DFT results

monoclinic TlBaOBr in P21/m was studied in rev-vdW-DF2, where its ρ equals 6.54 g/cm^3.
tetragonal ZrPdAu in P4/mmm was studied in r2SCAN+rVV10, where its ρ equals 12.32 g/cm^3, its cohesive energy (E_coh) equals 5.48 eV/atom and its DOS(EF) equals 0.432 per eV per atom.
Within r2SCAN+rVV10, CsCu2Br3 in Cmcm is found to have a ρ of 4.95 g/cm^3, an energy above the lowest-energy combination of other phases of 1 meV/atom and a cohesive energy (E_coh) of 3.18 eV/atom.
Within r2SCAN, tetragonal La2NiSb4 in P-4m2 is found to have a ρ of 7.05 g/cm^3, a cohesive energy (E_coh) of 4.18 eV/atom and a DOS(EF) of 0.505 per eV per atom.
Within BEEF-vdW, hexagonal NaScO2 in P63/mmc is found to have a ρ of 3.41 g/cm^3.
tetragonal IrTaO4 in I41md was studied in r2SCAN, where its ρ equals 10.66 g/cm^3, its energy above the lowest-energy combination of other phases equals 95 meV/atom and its cohesive energy (E_coh) equals 6.47 eV/atom.
orthorhombic Rb2ZnO2 in Ibam was studied in r2SCAN, where its ρ equals 4.73 g/cm^3, its energy above the lowest-energy combination of other phases equals 8 meV/atom and its cohesive energy (E_coh) equals 3.15 eV/atom.
tetragonal Ca3Sn4Se7 in I4/mmm was studied in r2SCAN+rVV10, where its ρ equals 5.13 g/cm^3 and its cohesive energy (E_coh) equals 4.05 eV/atom.
hexagonal SrTh2Au2Si4 in P-6m2 was studied in PBE, where its ρ equals 8.66 g/cm^3, its cohesive energy (E_coh) equals 5.01 eV/atom and its DOS(EF) equals 0.29 per eV per atom.
Within r2SCAN, orthorhombic Y2ZrSe5 in Pnma is found to have a ρ of 5.87 g/cm^3, an energy above the lowest-energy combination of other phases of 42 meV/atom and a cohesive energy (E_coh) of 5.24 eV/atom.
Within r2SCAN, trigonal IrPtSi3 in P-3m1 is found to have a ρ of 10.08 g/cm^3, an energy above the lowest-energy combination of other phases of 69 meV/atom, a cohesive energy (E_coh) of 5.93 eV/atom and a DOS(EF) of 0.25 per eV per atom.
cubic Cu7Ga in Fm-3m was studied in r2SCAN, where its ρ equals 9.09 g/cm^3, its energy above the lowest-energy combination of other phases equals 3 meV/atom, its cohesive energy (E_coh) equals 3.81 eV/atom and its DOS(EF) equals 0.24 per eV per atom.